First-principles data

crystal; system; method; remark; atomic s spin population ρ_s in the PAW sphere [electrons]; p-electron spin moment of the atom within its PAW sphere [electrons]; atomic d spin population ρ_d within the PAW radius [electrons]
a-InGaZnO₄ (cooling rate 3 K/ps); "Ga atom (neighbours O at 1.82, 1.82 and 1.89 Å; nearest metal In at 2.81 Å; 1.9 Å from the defect) with the most spin in its sphere at an O vacancy holding one H (charge 0; as H on metal; the missing O was bonded to 2 In, 1 Ga and 1 Zn; nearest metals Zn at 1.9 Å, Ga at 1.9 Å, In at 2.0 Å, In at 2.4 Å and Zn at 3.2 Å)"; r²SCAN; "a learned potential made the glass; it may ionize in a larger cell; this form is never the stable one in HSE06"; 0.065; 0.090; 0.015
In-Ga-Zn oxide (amorphous, 1:2:1 metal atomic ratio); "In atom (neighbours O at 2.09, 2.11, 2.15, 2.17 and 2.34 Å; nearest metal Ga at 3.04 Å; 4.83 Å from the defect) at an O vacancy holding two H (charge +1; as H2; the missing O was bonded to 1 In, 1 Ga and 1 Zn; nearest metals Ga at 2.0 Å, Zn at 2.0 Å, In at 2.9 Å, Ga at 3.1 Å and Ga at 3.2 Å)"; r²SCAN; "a learned potential made the glass; this form is never the stable one in HSE06"; 0.004; 0.000; 0.000